Simulation summary

Q: What does DFT-r2SCAN give for Cu4AuAl [C2/m]?
A: The shear modulus μ is 45 GPa and the modulus of elasticity in tension is 123 GPa.

Q: What does DFT-r2SCAN give for intermetallic BaSrPtZn [No. 38]?
A: The shear modulus μ is 15 GPa and the modulus of elasticity in tension is 39 GPa.

Q: What does DFT-r2SCAN give for Y₅Pt₂O₁₂ (yttrium platinum oxide) [No. 12]?
A: The shear modulus μ is 70 GPa and the modulus of elasticity in tension is 184 GPa.

Q: What does DFT-r2SCAN give for Cr₂TcS₄ (chromium technetium sulfide) [No. 12]?
A: The shear modulus μ is 71 GPa and the modulus of elasticity in tension is 170 GPa.

Task: estimate the DFT-r2SCAN result for Ti₄InC₂ (titanium indium carbide) [No. 63].
Answer: shear modulus μ 103.1 GPa and modulus of elasticity in tension 256 GPa

Task: estimate the DFT-r2SCAN result for Fe₅B₆ (iron boride) [No. 65].
Answer: shear modulus μ 163 GPa and modulus of elasticity in tension 399 GPa

Task: estimate the DFT-r2SCAN result for Hf₃PtN (hafnium platinum nitride) [No. 63].
Answer: shear modulus μ 100 GPa and modulus of elasticity in tension 257 GPa

Task: estimate the r²SCAN+rVV10 result for Ca₅In₂As₆ (calcium indium arsenide) [No. 55].
Answer: shear modulus μ 34 GPa and modulus of elasticity in tension 85 GPa